Cs5Au6 (No. 123) | DFT-r2SCAN | density ρ: 7.84 g/cm3 | signed distance to the hull of all other phases (positive above): 51 meV atom⁻¹ | atomization energy per atom: 2.48 eV atom⁻¹ | Fermi-level density of states: 0.09 per eV per atom
Ti2Te3 (C2/m) | r2SCAN+rVV10 | density ρ: 6.32 g/cm3 | signed distance to the hull of all other phases (positive above): 22 meV atom⁻¹ | atomization energy per atom: 4.32 eV atom⁻¹ | Fermi-level density of states: 0.48 per eV per atom
MoCrAl4 (No. 47), spin-paired calculation | DFT-r2SCAN | density ρ: 4.94 g/cm3 | atomization energy per atom: 3.97 eV atom⁻¹ | Fermi-level density of states: 0.754 per eV per atom
GaI3 (No. 182), spin-paired calculation | r2SCAN+rVV10 | density ρ: 4.84 g/cm3 | atomization energy per atom: 2.27 eV atom⁻¹ [experimental value: GaI3 (phase not stated): density 4.5 g/cm³, cohesive energy 2.15 eV per atom (heats of formation)]